DFT results

PBEsol ΔSCF on r²SCAN+rVV10 geometries predicts that a surface Mo atom (bonded to 10 Mo, and to F of the adsorbate; level with the adsorbate-free surface's top heavy atom; one of 7 alike) beside the adsorbed product of the step WF4* → WF3* + F* (earlier: WF6 dissociates at its bond to F, then the fragment gives F to the face) on clean Mo(110) (coverage 0.89 per nm²) (remark: its lab check passed, but had no case like this; the product may have lower forms) has a Mo 3d5/2 core-level binding energy (CLBE, Fermi-level reference, aligned to one measured peak) of 227.81 eV and a Mo 3d5/2 chemical shift referenced to the substrate's own Mo 3d5/2 line of -0.09 eV.